First-principles data

With DFT (PBE), we obtain for orthorhombic Ta2NbCN2 (Amm2) a formation energy of -0.91 eV/atom. With PET-MAD-S 1.6+D3(BJ) (machine-learned potential), we obtain for 1T-hafnium diselenide (P-3m1) a formation energy of -1.55 eV/atom.